Computed values

| Crystal | Space group | Theory | Remark | Result |
|---|---|---|---|---|
| iron germanium sulfide | I-4 | r²SCAN | - | mean atomic volume 20.6 Å³ per atom |
| NbMo2Al | Fm-3m | r2SCAN, for the best-conducting or the mean polarisation | above a zero of ε1 at 1.67 eV that is too damped to count | ħω_p of the lowest plasmon (most conductive polarisation or polarisation average) 9.40 eV |